DFT results

| Formula | Space group | Case | Functional | Result |
|---|---|---|---|---|
| Ge$_{5}$Si$_{2}$C | Cmm2 | at a pressure of 16 GPa | DFT (r2SCAN) | average DOS within approximately ±0.2 eV of the Fermi level 0.032 states/eV per atom |
| YNi$_{2}$Zn | R$\bar{3}$m | - | hybrid DFT (HSE06) | average DOS within approximately ±0.2 eV of the Fermi level 0.455 states/eV per atom; mean magnitude of the group velocity on the Fermi surface 5.471 10⁵ m/s; shear modulus (VRH average) 37.61 GPa; Hill Young's modulus E$_{H}$ 99.33 GPa; C$_{11}$ 173.7 GPa; C$_{12}$ 80.64 GPa |